First-principles data

- Li2MgFeF6 [P1]: r2SCAN+U electron DOS effective mass 33 mₑ, N_C (300 K) 4.7e+21 per cm³, ΔE to next CB (same spin) 0.02 eV, energy offset to the CBM of the other spin channel 0.27 eV, hole density-of-states effective mass 23 mₑ, effective density of states at the valence band edge at room temperature 2.8e+21 per cm³
- C₁₄H₁₆N₈O₄Pt [P1̄, #2]: r2SCAN+rVV10 electron DOS effective mass 8.5 mₑ, N_C (300 K) 6.3e+20 per cm³, energy of the next conduction band above the lowest one 0.49 eV, hole density-of-states effective mass 20 mₑ, effective density of states at the valence band edge at room temperature 2.2e+21 per cm³, valence-band separation E_v1 − E_v2 0.37 eV
- Ge₂S₃Br₂ [P1̄, #2]: r2SCAN+rVV10 electron DOS effective mass 0.90 mₑ, N_C (300 K) 2.1e+19 per cm³, energy of the next conduction band above the lowest one 0.09 eV, hole eff. mass 7.3 mₑ, hole density-of-states effective mass 7.6 mₑ, effective density of states at the valence band edge at room temperature 5.3e+20 per cm³
- C15H11BrO [P-1]: r2SCAN+rVV10 electron DOS effective mass 6.3 mₑ, N_C (300 K) 3.9e+20 per cm³, energy of the next conduction band above the lowest one 0.40 eV, hole eff. mass 7.3 mₑ, hole density-of-states effective mass 6.2 mₑ, effective density of states at the valence band edge at room temperature 3.9e+20 per cm³
- CoMnV₄O₁₂ [P1, #1]: r2SCAN+U electron DOS effective mass 5.2 mₑ, N_C (300 K) 3e+20 per cm³, ΔE to next CB (same spin) 0.01 eV, energy offset to the CBM of the other spin channel 0.06 eV, hole eff. mass 24 mₑ, hole density-of-states effective mass 11 mₑ
- Li₃Fe₂(PO₄)₂F₂ [P1̄, #2]: r2SCAN+U electron DOS effective mass 27 mₑ, N_C (300 K) 3.5e+21 per cm³, ΔE to next CB (same spin) 0.06 eV, hole density-of-states effective mass 25 mₑ, effective density of states at the valence band edge at room temperature 3.1e+21 per cm³, VB1–VB2 splitting in the spin channel of the VBM 1.08 eV
- Cs2SrZnCl6 [Fm-3m]: r2SCAN+rVV10 electron DOS effective mass 0.43 mₑ, N_C (300 K) 7.2e+18 per cm³, energy of the next conduction band above the lowest one 1.51 eV, hole eff. mass 2.5 mₑ, hole density-of-states effective mass 9.0 mₑ, effective density of states at the valence band edge at room temperature 6.8e+20 per cm³
- RhNpRuO₆ [P3̄1c, #163]: DFT-r2SCAN electron DOS effective mass 8.3 mₑ, N_C (300 K) 6e+20 per cm³, ΔE to next CB (same spin) 0.07 eV, hole eff. mass 3.5 mₑ, hole density-of-states effective mass 3.7 mₑ, effective density of states at the valence band edge at room temperature 1.8e+20 per cm³